compound & space group & case & theory & remark & result \\
\hline
Fe3Ni5 & P4/mmm & at 9 gigapascals & PBEsol+DMFT & - & largest paramagnetic-state d-shell local moment at long times 2.086 μ_B; largest instantaneous d-shell moment m_inst 2.507 μ_B \\
Hf3RuCo2 & P-3m1 & - & PBEsol & - & crystal density 13.26 g/cm^3; average nearest-neighbour interatomic distance 2.710 Å; length of lattice vector a 4.467 Å; lattice constant c 10.94 Å; ⟨d⟩ from the Ru site to its 8 NNs 2.745 Å \\
SrAg4Sb4 & I4/m & - & HSE06 & - & heat of formation -0.11 eV/atom \\
L12 FePd3 & Pm-3m & at 2.5 gigapascals & SevenNet-l3i5 (machine-learned potential) & - & V/N 14.6 Å^3/atom \\
IrCu6 & R-3m & - & r2SCAN & - & heat of formation 0.04 eV/atom \\
A15 Ti3Ir & Pm-3n & +1.5% uniaxial strain along [110] & r2SCAN & - & crystal density 8.918 g/cm^3; average nearest-neighbour interatomic distance 2.543 Å; shortest Ir–X distance (X in the first shell) 2.659 Å; longest Ir bond length in the first coordination shell 2.893 Å; avg. transverse strain εT -0.576 % \\
Zr4TiTaN6 & Amm2 & - & r2SCAN & - & V/N 11.4 Å^3/atom \\
BaCu2O2 & I4_1/amd & uniaxial strain ∥ [100]: +2%, transverse dimensions constant & PBEsol & - & directionally averaged hole effective mass (harmonic mean) 0.878 m_0; strain-induced change in total energy 1.702 meV/atom; σ (uniaxial, tension positive) 1.959 GPa \\
Sc2SSe2 & R3m & - & SevenNet-l3i5+D3(BJ) (machine-learned potential) & - & V/N 22.6 Å^3/atom \\
Sn2PtTe6 & P-3m1 & biaxial ε∥ = -1.2%, (10-10) plane & HSE06 & - & theoretical electronic band gap 0.00 eV \\
Pb4MgS2Se3 & R-3m & - & PBE0 & - & theoretical electronic band gap 1.38 eV \\
WPt2S4Se2 & P3m1 & - & HSE06 & - & theoretical electronic band gap 0.00 eV \\
fergusonite GdNbO4 & - & +1% axial strain in the [010] direction & PBEsol & doubtful & CBM effective mass 3.20 m_0 \\
AuAg4CuSn4 & Pm & biaxial ε∥ = +2%, (001) plane & MACE-MPA-0 (machine-learned potential) & - & strain-induced change in total energy 2.466 meV/atom; mean in-plane normal stress in the tension-positive convention 0.894 GPa \\
Pd5InSb & P4/mmm & - & PBEsol & - & DOS near EF (about ±0.2 eV) 0.191 states/eV per atom \\
RuCuAl4 & C2/m & - & r2SCAN & - & DOS near EF (about ±0.2 eV) 0.205 states/eV per atom \\